Computed values

The neutral Mg vacancy (V_Mg) in PtMg2BaSi (I4mm) (25-atom cell) was studied in DFT-PBEsol (remark: doubtful: the average over energy may be far from the value at the Fermi level itself, and can even change the other way), where its mean density of states in a window of roughly ±0.4 eV centred on EF equals 0.534 states/eV per atom.
The neutral Zr vacancy (V_Zr) (next to 1 Hf, 12 Zn and 3 Zr) in Zn8NbZr2Hf (Cm) (36-atom cell) was studied in DFT (r2SCAN), where its mean density of states in a window of roughly ±0.4 eV centred on EF equals 0.759 states/eV per atom.
Te-site I (I_Te) (6-fold site) in Sb8Te3 (C2/m) (1 in 9) was studied in OFR2, where its mean density of states in a window of roughly ±0.4 eV centred on EF equals 0.333 states/eV per atom.
MoZrGe (Pnma) was studied in DFT-PBEsol, where its mean density of states in a window of roughly ±0.4 eV centred on EF equals 0.482 states/eV per atom.